Formula	Symmetry	Case	Functional	Remark	Result	expt.
Al₅InAs₆	#157	-	DFT (LDA)	-	hole effective mass (harmonic mean over directions) 0.243 m₀	-
WIr₅Al₄	#123	-	PET-OMat-S (machine-learned potential)	-	compression modulus 248 GPa	-
FrAgSnCl₄F₂	#5	-	DFT (PBEsol)	-	atomic volume 29.3 Å^3/atom	-
Ba3Ti2PbO9	Amm2	neutral Ba vacancy (site 2 of 2), 30-atom cell	DFT (PBEsol)	-	net spin magnetic moment per cell 1.942 μB; maximum local spin moment 0.262 μB	-
FeAlF6	P-31c	neutral Fe vacancy, 48-atom cell	hybrid DFT (HSE06)	doubtful	calculated max. energy gap near E_F 3.014 eV	-
(112̄0)-oriented potassium metatantalate surface	#148	8.1 Å thick	rev-vdW-DF2	-	E_vac − E_VBM 6.58 eV	-
Mg₇TiH₁₆	#225	V_Mg⁰ center (site 1 of 2), 24-atom cell, chemical potentials of the pure elements	SevenNet-0 (machine-learned potential)	-	defect formation enthalpy ΔH_f 0.89 eV	-
(001)-oriented AuAg surface	#51	10.0 Å thick	hybrid DFT (HSE06)	-	electronic DOS in a window of about ±0.2 eV centered on the Fermi energy 0.236 states/eV per atom	-
Sn₆Se₅	#12	-	DFT (r2SCAN)	-	electronic DOS in a window of about ±0.4 eV centered on the Fermi energy 0.322 states/eV per atom	-
(311)-oriented cubic Pt₃Al surface	-	5.8 Å thick	hybrid DFT (HSE06)	doubtful: it includes the strain energy of another functional's geometry	surface energy per unit area 2.05 J/m2	-
antimony monophosphide	#160	sheet, 1 ML	r²SCAN+D3(BJ)	doubtful	E_vac − E_VBM 5.47 eV	-
Mg₂WRh₃	#123	-	optPBE-vdW	-	electronic DOS in a window of about ±0.4 eV centered on the Fermi energy 0.618 states/eV per atom	-
(110)-oriented Mn₄CoAl₅ surface	#123	5.8 Å thick	DFT (r2SCAN)	-	electronic DOS in a window of about ±0.2 eV centered on the Fermi energy 0.521 states/eV per atom; electron spin polarization in an energy window around E_F -51.53 %; maximum local spin moment 3.840 μB	-
CaRhAsF	#129	V_F⁰ center, 32-atom cell, chemical potentials of the pure elements	SevenNet-l3i5 (machine-learned potential)	-	defect formation enthalpy ΔH_f 4.46 eV	-
(010)-oriented HfZr₃S₆ surface	#12	5.3 Å thick	hybrid DFT (HSE06)	-	electronic DOS in a window of about ±0.2 eV centered on the Fermi energy 0.214 states/eV per atom	-
Sc₄RhPd₂Ga	#166	-	HISS	-	calculated band gap E_g 0.00 eV	-
Sr₆Te₂SeI₆	#12	-	r²SCAN+D3(BJ)	-	hole effective mass (harmonic mean over directions) 0.717 m₀; energy of mixing ΔE_mix (reference states: Sr₂TeI₂ and Sr₂SeI₂, both in space group R3̄m) 4.990 meV/atom	-
SrMgAg	#129	-	PET-OMat-S (machine-learned potential)	-	elastic stiffness coefficient c44 18.00 GPa; ν_VRH 0.284; isotropic aggregate V_P 3.306 km/s; aggregate shear-wave velocity V_S 1.817 km/s; Debye temperature Θ_D from the average sound velocity 196.4 K	-
Ca2Rh4AlSi3	C222	As substituting for Si (4-fold site), 1 in 9	DFT (r2SCAN)	-	electronic DOS in a window of about ±0.4 eV centered on the Fermi energy 0.408 states/eV per atom	-
(112̄0)-oriented Ir₂InO₆ surface	#162	10.2 Å thick	DFT (r2SCAN)	doubtful: the cells may differ in a second way, such as a distortion that only some of them made, so their differences needn't come from the stated change	surface energy per unit area 1.57 J/m2	-
Ti3V3C5N	P4/mmm	neutral V vacancy (next to 6 C), 48-atom cell, from the pure elements	r²SCAN+D3(BJ)-ATM	doubtful: it includes the strain energy of another functional's geometry	defect formation enthalpy ΔH_f 6.03 eV	-
HfCrAl₄	#51	-	hybrid DFT (HSE06)	-	calculated band gap E_g 0.00 eV	-
LaCoB₂	#9	-	DFT (r2SCAN)	-	formation enthalpy -0.21 eV atom⁻¹	-
In₃S₄	#141	Fe_In center (4-fold site), 1 of 12 replaced	DFT (r2SCAN)	-	substitution energy E_sub -0.35 eV	-
MgRh₆Si₄	#187	Ge_Si center (9-fold site), 1 of 12 replaced	DFT (PBEsol)	-	electronic DOS in a window of about ±0.4 eV centered on the Fermi energy 0.390 states/eV per atom	-
(100)-oriented IrRh₂Co₄ surface	#12	4.2 Å thick	HSE12s	doubtful: it includes the strain energy of another functional's geometry	surface energy per unit area 1.96 J/m2	-
(101̄0)-oriented Ca₄RhAu₃ surface	#166	5.7 Å thick	MACE-MPA-0 (machine-learned potential)	-	surface energy per unit area 0.62 J/m2	-
La2Pd6B	P-3m1	(0001) surface, 21.2 Å film	DFT (PBEsol)	-	surface energy per unit area 1.00 J/m2	-
(110)-oriented cubic aluminium arsenide surface	-	10.0 Å thick	PBEsol+SOC	-	E_vac − E_VBM 5.32 eV	AlAs (F-43m): ionisation energy = 6 eV
Zr₃AlN	#63	Ta_Zr center (14-fold site), 1 of 18 replaced	DFT (PBEsol)	-	electronic DOS in a window of about ±0.4 eV centered on the Fermi energy 0.608 states/eV per atom	-
WP2	Cmc21	Ca substituting for W, 1 in 12	DFT (r2SCAN)	-	electronic DOS in a window of about ±0.4 eV centered on the Fermi energy 0.225 states/eV per atom	-
MnAgIn₂Se₃S	#8	-	DFT (PBEsol)	-	formation enthalpy -0.33 eV atom⁻¹	-